{"formula": "CaIrCoSi2", "sg": "#119", "case": "neutral vacancy on the Si sublattice, supercell size: 25 atoms", "xc": "DFT-PBEsol", "electronic density of states near the Fermi level (within about 0.4 eV) [states/eV per atom]": 0.547}
{"formula": "Zr4VC2N3", "sg": "#44", "xc": "SCAN+rVV10", "electronic density of states near the Fermi level (within about 0.4 eV) [states/eV per atom]": 0.389}
{"formula": "(100)-oriented LaCuIrGe2 surface", "sg": "#119", "case": "4.2 Å thick", "xc": "DFT-HSE06", "electronic density of states near the Fermi level (within about 0.2 eV) [states/eV per atom]": 0.442}
{"formula": "Ba2TiSnO6", "sg": "#225", "xc": "SevenNet-l3i5 (machine-learned potential)", "atomic volume [Å^3/atom]": 13.9}
{"formula": "(100)-oriented CoPtPdNi surface", "sg": "#119", "case": "5.6 Å thick", "xc": "BLYP", "vacuum work function [eV]": 4.75}
{"formula": "Hf3Zr3Ga2O2", "sg": "#8", "xc": "DFT-r2SCAN", "mean interatomic distance between zirconium and its 2 nearest neighbouring atoms [Å]": 2.280, "mean interatomic distance between hafnium and its 2 nearest neighbouring atoms [Å]": 2.305}
{"formula": "Sr3Hg2SnGe", "sg": "#15", "xc": "SG4", "remark": "doubtful: it includes the strain energy of another functional's geometry", "formation energy referenced to the Immm phases of Sr3Hg2Sn2 and Sr3Hg2Ge2 [meV/atom]": 9.274}
{"formula": "Ti5Se4", "sg": "I4/m", "case": "Ru substituting for Ti (7-fold site), 1 in 15", "xc": "rev-vdW-DF2", "remark": "doubtful: it includes the strain energy of another functional's geometry", "ΔE_sub [eV]": 1.60}
{"formula": "K2IrBr6", "sg": "Fm-3m", "xc": "MACE-MPA-0 (machine-learned potential)", "lowest zone-center optical phonon frequency (negative if imaginary) [cm^-1]": -26.97}
{"formula": "Pb3Sn2S2Te3", "sg": "#8", "xc": "DFT-PBEsol", "formation enthalpy [eV/atom]": -0.40}
{"formula": "La2IrPt3Ga4", "sg": "#115", "case": "neutral vacancy on the La sublattice, 30-site supercell, all Δμ = 0 relative to the elemental phases", "xc": "BEEF-vdW", "remark": "doubtful: it includes the strain energy of another functional's geometry", "defect formation enthalpy ΔH_f [eV]": 3.79}
{"formula": "SrIrNiSb2", "sg": "P4/nmm", "xc": "DFT-PBEsol", "formation enthalpy [eV/atom]": -0.52}
{"formula": "Nb4Mn5Al", "sg": "P4/mmm", "case": "neutral Nb-on-Al antisite, 40-atom cell", "xc": "DFT-r2SCAN", "remark": "doubtful", "spin polarization ratio near the Fermi energy [%]": 6.62, "total spin moment per cell [Bohr magnetons]": 20.81, "largest local magnetic moment (spin contribution) [Bohr magnetons]": 3.324}
{"formula": "CuFeS2", "sg": "I-42d", "experiment": "band gap = 0.53 eV (chalcopyrite)", "xc": "N12", "remark": "not the ground state; doubtful", "theoretical band gap [eV]": 0.00}
{"formula": "CdI2-type silicon disulfide", "sg": "#164", "case": "Li substituting for Si, 1 of 9 replaced", "xc": "PET-MAD-S 1.6+D3(BJ) (machine-learned potential)", "ΔE_sub [eV]": 2.57}
{"formula": "orthorhombic calcium titanate", "sg": "#62", "case": "Zr substituting for Ti, 1 of 8 replaced", "xc": "TM", "remark": "doubtful: it includes the strain energy of another functional's geometry", "ΔE_sub [eV]": -0.35}